We ran r2SCAN-D4//ωB97X-D3(BJ) on the dissociation of gaseous FeS into Fe and S atoms (remark: not checked against measurements) and found that its bond dissociation energy at 0 K is 3.91 eV.

We ran ωB97M-V//ωB97X-D3(BJ) on the gas-phase dissociation CoCp(CO) → CoCp + CO (remark: not checked against measurements) and found that its bond dissociation energy at 0 K is 1.74 eV.

We ran PBE0-D3(BJ)//ωB97X-D3(BJ) on the gas-phase dissociation GaBr3(OMe2) → GaBr3 + Me2O (remark: not checked against measurements) and found that its bond dissociation energy at 0 K is 0.92 eV.

We ran PBE0-D3(BJ)//ωB97X-D3(BJ) on the gas-phase dissociation CuCp(thf) → Cu(thf) + Cp (thf: tetrahydrofuran) (remark: not checked against measurements) and found that its bond dissociation energy at 0 K is 2.96 eV.

We ran B2GP-PLYP-D3(BJ)//ωB97X-D3(BJ) on cleavage of the CHCl2–F bond in gas-phase CHFCl2 (remark: not checked against measurements) and found that its bond dissociation energy at 0 K is 4.53 eV.

When cleavage of the Ga(AsH3)–Cl bond in gas-phase GaCl(AsH3) is calculated with CCSD(T)//ωB97X-D3(BJ) (remark: not checked against measurements), the bond dissociation energy at 0 K is 4.69 eV.

We ran ωB97M-V//ωB97X-D3(BJ) on cleavage of the MoHF4–H bond in gas-phase MoH2F4 (remark: not checked against measurements) and found that its bond dissociation energy at 0 K is 1.49 eV.

When the gas-phase dissociation SiH2(OEt) → SiH2 + OEt is calculated with r2SCAN-D4//ωB97X-D3(BJ) (remark: not checked against measurements; a structure keeps a stray imaginary mode), the bond dissociation energy at 0 K is 3.82 eV.

We ran CCSD(T)//ωB97X-D3(BJ) on cleavage of the AlCl2(OH2)–Cl bond in gas-phase AlCl3(OH2) (remark: not checked against measurements) and found that its bond dissociation energy at 0 K is 5.26 eV.

We ran r2SCAN-D4//ωB97X-D3(BJ) on the gas-phase dissociation ZnEt2(NCMe) → ZnEt(NCMe) + C2H5 (NCMe: acetonitrile) (remark: not checked against measurements) and found that its bond dissociation energy at 0 K is 2.49 eV.

When the gas-phase dissociation Ru(C6H6)(C4H6) → Ru(C6H6) + 1,3-C4H6 (ligand: butadiene) is calculated with ωB97M-V//ωB97X-D3(BJ) (remark: not checked against measurements), the bond dissociation energy at 0 K is 3.36 eV.

When the gas-phase dissociation BMeCl → BMe + Cl is calculated with r2SCAN-D4//ωB97X-D3(BJ) (remark: not checked against measurements), the bond dissociation energy at 0 K is 4.52 eV.

When the gas-phase dissociation HfCp(NH2)3 → Hf(NH2)3 + Cp is calculated with PBE0-D3(BJ)//ωB97X-D3(BJ) (remark: not checked against measurements), the bond dissociation energy at 0 K is 4.20 eV.

We ran PBE0-D3(BJ)//ωB97X-D3(BJ) on cleavage of the SbOBr–Br bond in gas-phase SbOBr2 (remark: not checked against measurements) and found that its bond dissociation energy at 0 K is 1.40 eV.

When cleavage of the RhH–Cl bond in gas-phase RhHCl is calculated with CCSD(T)//ωB97X-D3(BJ) (remark: not checked against measurements), the bond dissociation energy at 0 K is 3.19 eV.

We ran B2GP-PLYP-D3(BJ)//ωB97X-D3(BJ) on cleavage of the SiCl2–I bond in gas-phase SiCl2I (remark: not checked against measurements) and found that its bond dissociation energy at 0 K is 1.45 eV.

We ran CCSD(T)//ωB97X-D3(BJ) on the gas-phase dissociation SiMeI → SiMe + I (remark: not checked against measurements) and found that its bond dissociation energy at 0 K is 3.01 eV.

We ran PBE0-D3(BJ)//ωB97X-D3(BJ) on the gas-phase dissociation SeMe(vinyl) → SeMe + C2H3 (remark: not checked against measurements) and found that its bond dissociation energy at 0 K is 3.11 eV.

When the gas-phase dissociation CF2BrCF2Br → CF2Br + CF2Br (parent molecule: 1,2-dibromotetrafluoroethane) is calculated with PBE0-D3(BJ)//ωB97X-D3(BJ) (remark: not checked against measurements), the bond dissociation energy at 0 K is 3.48 eV.

We ran r2SCAN-D4//ωB97X-D3(BJ) on the gas-phase dissociation MoO2Cl(OiPr) → MoOCl(OiPr) + O (remark: not checked against measurements) and found that its bond dissociation energy at 0 K is 6.66 eV.

When cleavage of the ReO–Cl bond in gas-phase ReOCl is calculated with CCSD(T)//ωB97X-D3(BJ) (remark: not checked against measurements; some of this molecule's thresholds have a large triples correction; a ground state's spin is unsure; lacks the spin-orbit correction), the bond dissociation energy at 0 K is 4.54 eV.

When the gas-phase dissociation WCl5(OMe2) → WCl5 + Me2O is calculated with ωB97M-V//ωB97X-D3(BJ) (remark: not checked against measurements), the bond dissociation energy at 0 K is 0.85 eV.

When the gas-phase dissociation Mg(NHMe)2 → Mg(NHMe) + NHMe is calculated with ωB97M-V//ωB97X-D3(BJ) (remark: not checked against measurements), the bond dissociation energy at 0 K is 3.23 eV.

We ran B2GP-PLYP-D3(BJ)//ωB97X-D3(BJ) on the gas-phase dissociation VCp2 → VCp + Cp (remark: not checked against measurements) and found that its bond dissociation energy at 0 K is 5.14 eV.

When the gas-phase dissociation HNEtMe → C2H5 + NHMe (parent molecule: ethylmethylamine) is calculated with PBE0-D3(BJ)//ωB97X-D3(BJ) (remark: not checked against measurements), the bond dissociation energy at 0 K is 3.31 eV.

We ran PBE0-D3(BJ)//ωB97X-D3(BJ) on cleavage of the CF3CH–F bond in gas-phase CF3CHF (parent molecule: 1,2,2,2-tetrafluoroethyl radical) (remark: not checked against measurements) and found that its bond dissociation energy at 0 K is 5.14 eV.

We ran r2SCAN-D4//ωB97X-D3(BJ) on cleavage of the WI–I bond in gas-phase WI2 (remark: not checked against measurements) and found that its bond dissociation energy at 0 K is 3.21 eV.

We ran PBE0-D3(BJ)//ωB97X-D3(BJ) on cleavage of the CHI–F bond in gas-phase CHFI (remark: not checked against measurements; a ground state's spin is unsure) and found that its bond dissociation energy at 0 K is 5.02 eV.

We ran CCSD(T)//ωB97X-D3(BJ) on the gas-phase dissociation GaH3(NCMe) → GaH2(NCMe) + H (NCMe: acetonitrile) (remark: not checked against measurements) and found that its bond dissociation energy at 0 K is 3.53 eV.

We ran ωB97M-V//ωB97X-D3(BJ) on the gas-phase dissociation WO2(OMe)2 → WO(OMe)2 + O (remark: not checked against measurements) and found that its bond dissociation energy at 0 K is 6.76 eV.

When the dissociation of gaseous TaS into Ta and S atoms is calculated with B2GP-PLYP-D3(BJ)//ωB97X-D3(BJ) (remark: not checked against measurements; includes a large, rough spin-orbit shift; a ground state's spin is unsure; an atom's spin-orbit lowering may be too small), the bond dissociation energy at 0 K is 5.56 eV.

When the gas-phase dissociation AlMe(AsH3) → AlMe + AsH3 is calculated with r2SCAN-D4//ωB97X-D3(BJ) (remark: not checked against measurements), the bond dissociation energy at 0 K is 0.10 eV.